Computed values

compound & space group & theory & shear modulus [GPa] & Young's modulus [GPa] & experimental value \\
\hline
uranium trisilicide & No. 221 & DFT (r2SCAN) & 97 & 230 & - \\
Ba1 Li2 Te2 & No. 62 & DFT (r2SCAN) & 18 & 44 & - \\
Be1 Co1 Li1 Si1 & No. 216 & DFT (r2SCAN) & 74 & 190 & - \\
O4 Pt2 W1 & No. 15 & DFT (r2SCAN) & 67 & 173 & - \\
S1 Te2 Y1 & No. 63 & r2SCAN+rVV10 & 27 & 68 & - \\
KNaCu6S4 & P-3m1 & r2SCAN+rVV10 & 14 & 35 & - \\
ordered ScGa$_{0.5}$Al$_{2.5}$ & No. 107 & DFT (r2SCAN) & 69 & 165 & - \\
Mg3Al2Si6O18 & Cccm & DFT (r2SCAN) & 56 & 149 & - \\
Th2S3-type dititanium trioxide & - & DFT (r2SCAN) & 162 & 403 & Ti2O3 (R-3c): shear modulus = 94.5 GPa \\
C2 La2 Y1 & No. 164 & DFT (r2SCAN) & 18 & 47 & - \\
P6 Pt4 Sr1 & No. 15 & DFT (r2SCAN) & 79 & 202 & - \\
Ge1 Mg4 Pd4 Sb3 & No. 215 & r2SCAN+rVV10 & 33 & 90 & - \\
Ti4O5F & C2 & DFT (r2SCAN) & 87 & 227 & - \\
barium tetraborate & No. 18 & DFT (r2SCAN) & 128 & 306 & - \\
Ti(NH3)2(CH4)F4·H2O & P1 & r2SCAN+rVV10 & 4 & 10 & - \\
scandium dodecaboride & No. 121 & DFT (r2SCAN) & 182 & 430 & - \\
HfTe5 & Cmcm & r2SCAN+D4 & 12 & 30 & - \\
SrSe3 & P4/n & r2SCAN+rVV10 & 25 & 62 & - \\
ZrW2N4 & Cc & DFT (r2SCAN) & 133 & 343 & - \\
B1 Nb1 Si1 & No. 63 & DFT (PBEsol) & 189 & 447 & - \\
LiC6 & Cmmm & DFT (r2SCAN) & 129 & 308 & - \\
In2TeS4 & I4/m & r2SCAN+rVV10 & 18 & 45 & - \\
ScAlTeO6 & P321 & DFT (r2SCAN) & 97 & 249 & - \\
ordered MgAs$_{0.5}$P$_{0.5}$ & No. 19 & DFT (r2SCAN) & 30 & 76 & - \\